First-principles data

PET-MAD, by classical dynamics at 300 K predicts that Y5Hf3N8 (yttrium hafnium nitride) (space group R-3m, No. 166) (temperature: 1600) has a linear expansion coefficient α at 300 K from uMLIP molecular dynamics of 9.5 ppm/°C.
r2SCAN+rVV10 gives chalcopyrite AgGaSe2 (space group I-42d) an a-axis lattice thermal conductivity at 300 K (r2SCAN, phonon BTE) of 0.70 W/(m·K), a lattice thermal conductivity along the b axis at 300 K (BTE, r2SCAN) of 0.70 W/(m·K), a c-axis κ_lat at 300 K from first-principles Boltzmann transport (r²SCAN) of 0.61 W/(m·K), a MFP below which phonons contribute 50% of κ_lat at 300 K (r²SCAN, BTE) of 4.1 nm, an isotropic average of the lattice thermal conductivity tensor at 300 K without isotopic disorder (phonon Boltzmann equation, r2SCAN meta-GGA) of 0.67 W/(m·K) and a proportion of heat-carrying phonon scattering due to four-phonon interactions in an r2SCAN BTE calculation at 300 K of 33.4 %. When it is measured, the thermal conductivity is 1.1 W/(m K) (single crystal, in the basal plane) and the thermal conductivity is 1 W/(m K) (single crystal, along c).
r2SCAN+rVV10 gives YNiGa intermetallic (space group Pnma, No. 62) a theoretical density of 6.83 g/cm3, a decomposition energy ΔE_d (compound minus competing phases) of -28 meV atom⁻¹, an E_coh of 4.76 eV per atom and a density of states at the Fermi level of 0.59 per eV per atom.
anisotropic Eliashberg theory in r2SCAN gives Sc3Mg2Pd3 intermetallic (space group P4mm, No. 99) (spin-orbit: if heavy) an anisotropic Eliashberg T_c (r2SCAN, with any spin-orbit correction) of 0.0 K.
r2SCAN gives TbNi2Ir3 (space group P6/mmm) a formation energy from the elements of -0.5 eV per atom.
r2SCAN+U+rVV10 predicts that Li4Co3Sn3Sb2O16 (space group Cm, No. 8) has a maximum magnetic moment on an individual atom of 2.57 Bohr magnetons, a magnetization of 0.00 T and an energetic preference for ferromagnetism over the lowest-lying alternative ordering of -4 meV per magnetic atom.
first-order quasi-harmonic phonons in HSE06 (with r2SCAN's k-mesh correction) predicts that orthorhombic calcium hafnium oxide has a V(300 K) from first-order QHA with HSE06 of 12.86 Å³ per atom, a fraction of the positive contribution to thermal expansion canceled by modes with negative Grüneisen parameters at 300 K (HSE06) of 0.00 %, a HSE06 axial thermal expansivity along a at T = 300 K of 2.8 ppm/°C, a b-axis CTE (HSE06, 300 K) of 9.1 ppm/°C, a HSE06 α_c at 300 K of 12.3 ppm/°C and a minimum linear thermal expansion coefficient over all directions at 300 K (HSE06) of 2.8 ppm/°C. In experiments on it, the linear thermal expansion coefficient is 7 10⁻⁶/K (283 to 1573 K) and the linear thermal expansion coefficient is 7.28 10⁻⁶/K (298 to 1273 K).
Boltzmann equation in r2SCAN predicts that BaMg3TiN4 (barium magnesium titanium nitride) (space group Cm, No. 8) has a relative coherence contribution to the lattice thermal conductivity at 300 K (BTE, r2SCAN) of 2.66 %, a r2SCAN Boltzmann-transport lattice thermal conductivity anisotropy (highest/lowest direction) at 300 K of 1.98, a lattice thermal conductivity along the least conductive direction at 300 K (BTE, r2SCAN) of 5.87 W/(m·K), a mean relative phonon linewidth at 300 K (r2SCAN) of 1.2 % and a lattice thermal conductivity (κ_xx + κ_yy + κ_zz)/3 at 300 K in r2SCAN of 8.13 W/(m·K).
r2SCAN gives Cu2GeO3 (space group Cmc21, No. 36) a volume of 13 Å³ per atom.
HSE06 predicts that powellite (calcium molybdenum oxide) has a net magnetization of 0.0 μ_B/atom.
DD-r2SCANH with spin-orbit coupling predicts that ordered CdSiAs1.5P0.5 (space group C2, No. 5) has a smallest vertical gap relative to the band gap E_g, both from DD-r2SCANH of 0.00 eV.
r2SCAN+D4 predicts that AlGeTe3 (space group P-31m) (remark: without LO-TO splitting) has a maximum zone-center phonon frequency (no LO-TO splitting) of 294 cm^-1.
r2SCAN gives the (10-12) surface of Sc4InN3 (scandium indium nitride) (space group P63/mmc, No. 194) a surface energy per unit area of 1.7 J m⁻².
HSE06 gives BaLaGaO4 (barium lanthanum gallium oxide) (space group P212121, No. 19) a computed energy gap of 5.7 eV.
r2SCAN+rVV10 gives Sc4SbTe4(001) (space group C2/m, No. 12) a surface energy per unit area of 0.5 J m⁻².
r2SCAN gives CaHo2ZrN4 (space group I-4m2) (remark: 4f moments left out) a net magnetization of 0.0 μ_B/atom.
Boltzmann equation in the hybrid HSE06 gives Cu3In2GaSe6 (copper indium gallium selenide) (space group C2, No. 5) an anisotropy factor κ_lat(max)/κ_lat(min) at T = 300 K from the BTE with the HSE06 hybrid functional of 1.11, a lowest principal lattice thermal conductivity (LTC) at 300 K from an HSE06 phonon BTE calculation of 4.82 W/(m·K), an average fractional linewidth Γ/ω at T = 300 K from the HSE06 phonon BTE of 2.70 % and a Tr(κ_ph)/3 at 300 K at the HSE06 level of 5.17 W/(m·K).
linear response in r2SCAN gives La4P3Br (space group R-3m, No. 166) a λ of 0.47.
r2SCAN gives Ir3Zn5 intermetallic (space group Amm2, No. 38) a net magnetization of 0.0 μ_B/atom.
r2SCAN gives the (211) surface of MoRu8 intermetallic (space group I4/mmm, No. 139) a vacuum work function of 4.4 eV.
r2SCAN predicts that DyFe2B2 (space group Fddd) has a shear modulus μ of 63 GPa and a Young modulus of 168 GPa.
r2SCAN predicts that Sc2Ti2N3 (scandium titanium nitride) (space group R-3m, No. 166) has a shear modulus μ of 129 GPa and a Young modulus of 319 GPa.
r2SCAN, from the optical spectrum gives La4GeTe3 (space group Cmmm, No. 65) a conduction-electron plasma energy of 3.11 eV.
HSEsol gives Al4SnS8 (aluminum tin sulfide) (space group R3m, No. 160) a net magnetization of 0.0 μ_B/atom.